Calculated properties

[HSE06 hybrid DFT] InO(NO₃) (P-1), carriers: electrons: electron mass in HSE06, in the lightest direction = 0.38 mₑ, electron mass in HSE06, in the heaviest direction = 3.16 mₑ, density-of-states mass of the electrons in HSE06 = 0.76 mₑ, assured density-of-states mass of the electrons in HSE06 = 0.76 mₑ, complexity factor of the electrons in HSE06 = 1.4, assured complexity factor of the electrons in HSE06 = 1.4
[HSE06 hybrid DFT] BiSbS₃ (Pnma), carriers: electrons: electron mass in HSE06, in the lightest direction = 0.35 mₑ, electron mass in HSE06, in the heaviest direction = 0.85 mₑ, density-of-states mass of the electrons in HSE06 = 0.61 mₑ, assured density-of-states mass of the electrons in HSE06 = 0.61 mₑ, complexity factor of the electrons in HSE06 = 1.1, assured complexity factor of the electrons in HSE06 = 1.1